At the r2SCAN level, monoclinic Zr2RhAu6(100) [C2/m, no. 12] (12.0 Å film) shows an average nearest-neighbour interatomic distance of 2.792 Å, a geometric slab thickness excluding atomic radii of 11.29 Å and a separation of the closest pair of atoms of 2.693 Å.
At the r2SCAN level, the (11-20) surface of Si4C3Sn [R3m] (6.6 Å film) shows an average nearest-neighbour interatomic distance of 1.927 Å, a geometric slab thickness excluding atomic radii of 6.445 Å and a separation of the closest pair of atoms of 1.792 Å.
At the r2SCAN level, hexagonal Y2Ir3Ga(10-10) [P63/mmc, no. 194] (9.5 Å film) shows an average nearest-neighbour interatomic distance of 2.673 Å, a geometric slab thickness excluding atomic radii of 8.119 Å and a separation of the closest pair of atoms of 2.523 Å.
According to r2SCAN, hexagonal Hf6PtP2(10-10) [P-62m, no. 189] (19.0 Å film) has an average nearest-neighbour interatomic distance of 2.695 Å, a geometric slab thickness excluding atomic radii of 17.45 Å and a separation of the closest pair of atoms of 2.593 Å.
At the r2SCAN level, hexagonal Ca2Cu3Zn(10-10) [P63/mmc, no. 194] (9.2 Å film) shows an average nearest-neighbour interatomic distance of 2.638 Å, a geometric slab thickness excluding atomic radii of 8.082 Å and a separation of the closest pair of atoms of 2.433 Å.
According to r2SCAN, the (11-20) surface of LaSeF [P63/mmc] (6.3 Å film) has an average nearest-neighbour interatomic distance of 2.509 Å, a geometric slab thickness excluding atomic radii of 5.050 Å and a separation of the closest pair of atoms of 2.178 Å.
According to HSE06, tetragonal Cs2RuO2Cl4(101) [I4/mmm, no. 139] (11.6 Å film) has an average nearest-neighbour interatomic distance of 2.410 Å, a geometric slab thickness excluding atomic radii of 8.856 Å and a separation of the closest pair of atoms of 1.691 Å.
At the r2SCAN level, orthorhombic TaRhP(001) [Pnma, no. 62] (10.7 Å film) shows an average nearest-neighbour interatomic distance of 2.420 Å, a geometric slab thickness excluding atomic radii of 9.313 Å and a separation of the closest pair of atoms of 2.282 Å.